First-principles data

La3Ga3Ge2 (lanthanum gallium germanide) (#63); r²SCAN; volume: 24.9 Å³ per atom
intermetallic CsRb3Na8 (#156); r²SCAN; electrons per atom (filled shells, Cs 5p): 6.0; band centre from the Fermi level (filled shells, Cs 5p): -10.80 eV; electrons per atom (filled shells, Rb 4p): 6.0; band centre from the Fermi level (filled shells, Rb 4p): -13.36 eV
RbAgBeBr4 (rubidium silver beryllium bromide) (#11); r2SCAN+rVV10 shifted to the HSE06 gap; onset of direct absorption at 1 per μm: 4.87 eV; calculated onset above band gap: 0.51 eV; onset of direct absorption at 10 per μm: 5.53 eV; direct absorption at 589 nm: 0.00 per μm; efficiency of an ideal solar cell 0.5 μm thick by direct absorption: 0.0 %
Zr2Ti3In3 (Immm); r²SCAN (remark: metallic, and in good metals electrons carry most of the heat); bulk over shear modulus: 1.99; longitudinal sound speed: 4.87 km/s; transverse sound speed: 2.67 km/s; mean sound speed: 2.98 km/s; Debye temperature: 325 K; minimum lattice thermal conductivity: 0.76 W/(m K)
Ga4GeSb2Te (#121); r2SCAN+rVV10; mean electron effective mass: 0.13 electron masses
AuTi4SiN2 (#187); r²SCAN; interband ε2 (0.5 eV): 55; interband ε2 (0.75 eV): 56; interband ε2 (1 eV): 56; interband ε2 (1.25 eV): 40; interband ε2 (1.5 eV): 30; interband ε2 (2 eV): 18
Na4BaCl6 (sodium barium chloride) (#63); r2SCAN+rVV10; volume: 24.1 Å³ per atom
Co2SiO4 (Fd-3m); r2SCAN+U; mean Bader charge (Co): 1.41 e; mean Bader charge (Si): 3.30 e; mean Bader charge (O): -1.53 e